Computed values

cubic yttrium oxide in Ia-3, Ag at an interstitial site by r²SCAN (remark: the guest may have taken a host atom's site) => Bader charge of the Ag atom (defect charge -1) -0.56 e
CH3C* + O* → CH2C* + OH* on Rh(111) by rev-vdW-DF2 (remark: not checked against measurements) => reaction energy (each species adsorbed separately) 0.52 eV
4H-silicon carbide, Li at the Si position, 4H, Si(k) site, neutral charge state, 3 unpaired electrons, defect concentration 1×10²⁰ cm⁻³, 300 K, RTA by r²SCAN + T-matrix and Boltzmann transport (remark: this method missed its lab check; leaves out scattering by the defect's spin or reorientation; the change in the bonds probably reaches beyond the atoms calculated) => phonon frequency (below which 50% of the heat is carried) 2.6 THz, phonon mean free path (below which 50% of the heat is carried) 1400 nm
slab of Si(110) whose top-layer atoms are each capped with one H, etch step (*Si)(*SiH)2SiH + HF(g) + HF(g) → (*Si)(*SiH)2SiF + HF(g) + H2(g) (HF replacing H, with a second HF as the proton's relay), periodic slab with a lateral area of 1.25 nm² by r²SCAN+rVV10 => Si-F distance at the transition state (a bond that the reaction forms) 1.99 Å, F-H distance at the transition state (a bond that the reaction forms) 1.11 Å, H-H distance at the transition state (a bond that the reaction forms) 0.92 Å, F-H distance at the transition state (a bond that the reaction breaks, shorter of two) 1.18 Å, F-H distance at the transition state (a bond that the reaction breaks, longer of two) 1.26 Å, Si-H distance at the transition state (a bond that the reaction breaks) 1.70 Å
beta-Si3N4 in P63/m, interstitial N, charge +1, on the N site with 3 Si at 1.73 Å by r²SCAN => Bader charge of N (one atom 0.0 Å from the defect's centre) -0.89 e, Bader charge of N (one atom 1.2 Å from the defect's centre) -0.93 e, Bader charge of Si (one atom 1.8 Å from the defect's centre) 3.08 e, Bader charge of Si (one atom 1.9 Å from the defect's centre) 3.12 e, Bader charge of N (one atom 2.4 Å from the defect's centre) -2.31 e, Bader charge of N (one atom 2.6 Å from the defect's centre) -2.29 e
HfO2/SiO2 gate stack on Si(110), O atom (bonded to 2 Si at 1.61 to 1.67 Å with an angle of 141°; 3.3 Å from the defect's centre; 0.6 Å into the amorphous SiO2 from the Si/SiO2 interface at the channel's lower face) at a Si dangling bond (backed by three Si, a centre of the Pb family) (charge -1; 0.6 Å into the Si from the Si/SiO2 interface at the channel's lower face) in a stack by HSE06 ΔSCF (remark: atoms' shifts narrowly missed their lab check; one small model of the interface) => core-level O 1s binding-energy shift (relative to the same atom without the defect) -0.48 eV
amorphous Al2O3 with 7.2 OH/nm², reaction O-H* + AlMe2(OiPr) → O-AlMe2* + iPrOH (AlMe2(OiPr) = isopropoxodimethylaluminium) at a full inhibitor layer of acetylacetone (enol) (bound by Hacac + OH* → C5H7O2* + H2O; 3.6 per nm²), less one molecule per cell,, lateral cell area: 1.11 nm² by HSE06-D3(BJ)//r²SCAN+rVV10 (remark: not checked against measurements; one patch of a glass that a learned potential made; the slab has a lower form) => reaction energy (from the separated reactants to the separated products) -0.98 eV
dissociative electron attachment to gas-phase SbOF3 yielding SbF3⁻ + O by r²SCAN-D4//ωB97X-D3(BJ) (remark: not checked against measurements) => thermochemical threshold energy at 0 K 0.97 eV